First-principles data

When Gd3SbO7 in Cmcm, No. 63 is calculated with r2SCAN, the conduction-band density-of-states effective mass is 0.59 m0, the effective DOS Nc (T = 300 K) is 1.1e+19 cm^-3, the spacing of the two lowest conduction bands in the spin channel of the CBM is 0.65 eV, the hole effective mass mh* is 1.8 m0, the density of states effective mass of holes is 2.2 m0 and the NV (300 K) is 8.4e+19 cm^-3.
We ran r2SCAN on Cs3Pm(PO4)2 in P-3m1, No. 164 and found that its conduction-band density-of-states effective mass is 0.68 m0, its effective DOS Nc (T = 300 K) is 1.4e+19 cm^-3, its energy separation to the next conduction band is 0.43 eV, its hole effective mass mh* is 7.6 m0, its density of states effective mass of holes is 15 m0 and its NV (300 K) is 1.4e+21 cm^-3.
We ran r²SCAN+rVV10 on K2NaErCl6 in P21/c, No. 14 and found that its conduction-band density-of-states effective mass is 11 m0, its effective DOS Nc (T = 300 K) is 8.8e+20 cm^-3, its energy separation to the next conduction band is 0.00 eV, its hole effective mass mh* is 18 m0, its density of states effective mass of holes is 20 m0 and its NV (300 K) is 2.2e+21 cm^-3.
We ran r²SCAN+U on NaBi2FeO6 in R3, No. 146 and found that its conduction-band density-of-states effective mass is 0.56 m0, its effective DOS Nc (T = 300 K) is 1e+19 cm^-3, its spacing of the two lowest conduction bands in the spin channel of the CBM is 0.67 eV, its hole effective mass mh* is 2.1 m0, its density of states effective mass of holes is 2.4 m0 and its NV (300 K) is 9.2e+19 cm^-3.